Simulation summary

Calculations on PtZrHfSe6 (No. 156) with LDA yield a density of states within about 0.2 eV of the Fermi level of 0.166 states/eV per atom. Experimentally, unstrained Co0.25Ni0.75 (alloy, Fm-3m) has a saturation moment per atom of 0.89 μB. With MS-PBEl, we obtain for Ni3Co (No. 166) (under biaxial strain of +2.4% in the (0001) plane) a net magnetic moment of 0.96 μB/atom. With BEEF-vdW, we obtain for B11 TiAg (P4/nmm) (+2.4% uniaxial strain along [110]) a density of states within about 0.2 eV of the Fermi level of 0.527 states/eV per atom, a mean Fermi velocity of 3.475 10⁵ m/s, an energy relative to the unstrained cell of 1.420 meV/atom and a uniaxial stress, positive in tension of 1.392 GPa. Calculations on ZnLiRbO2 (No. 119) with HSE06 yield a calculated band gap of 3.91 eV. With GW (G0W0@HSE06), we obtain for ordered Ge0.25Si0.75 (No. 63) (-2.25% equibiaxial strain in (001), other strain components zero) a calculated smallest direct gap of 0.963 eV. Calculations on AlCdSbSe (No. 160) with PET-OMAD-S (machine-learned potential) yield an elastic constant C44 of 17.75 GPa, a Poisson's ratio (Hill average) of 0.320, a longitudinal speed of sound in a polycrystal of 3.944 km/s, a transverse speed of sound in a polycrystal of 2.030 km/s and an elastic Debye temperature of 221.6 K. Calculations on Al3PtNb2 (No. 65) (under biaxial strain of +2% in the (001) plane) with HISS yield a volume of 16.0 Å³/atom. With PBEsol, we obtain for Cd3BeSeTe3 (No. 160) (remark: without LO-TO splitting) a highest zone-center phonon frequency of 476 cm-1.